Formula & Space group & Case & Theory & Remark & Result & measured \\
\hline
Bi1 Br4 S4 Sb3 & Pm & - & PBE+D3 & doubtful: it includes the strain energy of another functional's geometry & formation energy -0.61 eV/atom & - \\
ordered Zr0.5Ti0.5O2(001) & P2/c & 7.7 Å thick film & LDA & - & electron affinity 4.18 eV & - \\
Al6GaBAs8 & P3m1 & - & MACE-MPA-0 (machine-learned potential) & doubtful: the cell and its end members may not have kept one structure & energy of mixing from Al3GaAs4 and Al3BAs4 in the P3m1 structure 8.091 meV/atom & - \\
Ga1 Ni3 & Pm-3m & - & PBEsol & - & density of states within about 0.2 eV of the Fermi level 0.932 states/eV per atom; mean Fermi velocity 2.365 10⁵ m/s; spin polarisation near the Fermi level -40.67 %; largest spin moment on one atom 0.258 μB & - \\
C3 Ge2 Si7 & Cm & neutral Ge antisite on the C site (Ge(C)) (site 1 of 3), 36 atoms per supercell, pure elements as reference & LDA & doubtful: it includes the strain energy of another functional's geometry & formation energy -1.23 eV & - \\
AlSb & F-43m & (110) surface, 8.7 Å film & PBE & doubtful: it includes the strain energy of another functional's geometry & surface energy 0.57 J/m2 & - \\
B2 CoFe(110) & - & 9.9 Å thick film & PBEsol & doubtful & spin polarisation near the Fermi level -55.62 % & - \\
diindium pentatelluride (In2Te5) & I4/m & - & HSE06 & - & computed band gap 1.47 eV & - \\
YGe2SbTe5 & P3m1 & As substituting for Te (next to 3 Sb), 20% As & rev-vdW-DF2 & - & lattice constant a 4.154 Å; lattice constant c 17.40 Å; mean distance from the doped site to its 3 nearest neighbours 2.768 Å; change in volume per atom -4.618 % & - \\
O6 Pb1 Sr1 Ti2 & Pmm2 & - & PBEsol0 & - & computed widest gap near the Fermi level 4.080 eV; computed gap between filled and empty levels 4.080 eV & Pb0.5Sr0.5TiO3 (alloy): optical gap = 3.55 eV (film) \\
Co1 Fe1 Mn1 Ni5 & P4/mmm & - & r²SCAN & - & net magnetic moment 1.50 μB/atom & - \\
ordered MgIn0.5Ga1.5O4 & R-3m & neutral Mg vacancy (V(Mg)), 28 atoms/cell & LDA & - & net spin moment of the cell 2 μB; largest spin moment on one atom 0.434 μB & - \\